DFT results

At the GGA-PBEsol level, trigonal ZnSiBi₂ (No. 156) (lattice fixed to that of ZnSiSb₂) shows a calculated band gap of 0.00 eV.